* trigonal Mg$_2$Ni$_2$Ta$_2$O$_9$ [P$\bar{3}$c1, No. 165]: r2SCAN+U electron DOS mass m$_{de}$ 12 m_e, effective density of states in the conduction band at 300 K 1.1e+21 cm⁻³, separation between the lowest conduction band and the next one of the same spin 0.00 eV, hole effective mass m$_h$* 7.0 m_e, DOS effective mass m*$_{DOS}$ (holes) 9.3 m_e, N$_V$ (300 K) 7.1e+20 cm⁻³